## Ca3YSb2 [Immm]
r2SCAN+rVV10 results
nearest-neighbour Ca–Sb distance: 3.17 Å
nearest-neighbour Y–Sb distance: 3.21 Å

## Mg₂NbPd₃Sb₃ [Cc]
r2SCAN shifted to the HSE06 gap results
index of refraction for b-polarized light (589 nm): 4.47
n(589 nm, E ⊥ ab): 4.45
real part of the refractive index for E ∥ a at 589 nm: 4.40

## LaGaBi2 [P4/mmm]
r2SCAN+rVV10 results
number of 5d electrons per lanthanum atom in filled states: 2.2
number of 4f electrons per lanthanum atom in filled states: 0.2
occupied La 4f band centre relative to E_F: -1.26 eV
number of 4s electrons per gallium atom in filled states: 1.5
occupied Ga 4s band centre relative to E_F: -5.53 eV
number of 4p electrons per gallium atom in filled states: 1.7

## CsNaS₄W [P2₁/m]
r2SCAN+rVV10 results
ΔE_f: -1.1 eV per atom

## CuGaRhO4 [P4122]
r2SCAN results
volume: 11 Å³/atom

## Ca₂Ga₄PdPt₃ [P-4m2]
r2SCAN results
nearest-neighbour Pt–Ga distance: 2.48 Å
nearest-neighbour Pd–Ga distance: 2.52 Å
nearest-neighbour Ca–Pt distance: 3.19 Å

## Au₄Ga₂MgY [R-3m]
r2SCAN results
CIELAB lightness L*: 85
a* coordinate in CIELAB color space: 6
b*: 10
chroma C*: 12

## BaSrIn6 [Pmm2]
r2SCAN results
bulk resistivity times mean free path along the axis where the product is largest: 101 ×10⁻¹⁶ Ω m²

## Bi₉In₆K₁₁ [P-1]
r2SCAN+rVV10 results
average volume of potassium atoms by Bader partitioning: 23.9 Å3
average volume of indium atoms by Bader partitioning: 30.9 Å3
average volume of bismuth atoms by Bader partitioning: 53.9 Å3

## HgRbTeTl [F-43m]
r2SCAN shifted to the HSE06 gap+SOC results
long-wavelength refractive index: 3.33
optical permittivity ε_opt: 11.1
refractive index n (λ = 589 nm): 4.12
threshold energy for direct absorption of 1 per micrometer: 1.20 eV
calculated absorption onset relative to the band gap: 0.00 eV
threshold energy for direct absorption of 10 per micrometer: 1.66 eV

## FeIO₆Ra [P312]
r2SCAN results
zz component of the Ra electric-field-gradient tensor in its principal axis system: -32.7 ×10²¹ V/m²
EFG asymmetry (Ra): 0.00
zz component of the Fe electric-field-gradient tensor in its principal axis system: 2.50 ×10²¹ V/m²
EFG asymmetry (Fe): 0.03
zz component of the I electric-field-gradient tensor in its principal axis system: 0.26 ×10²¹ V/m²
EFG asymmetry (I): 0.12

## Br₂Pr [R3m]
r2SCAN+rVV10 results
Pr local moment (4f moments not included): 0.34 Bohr magnetons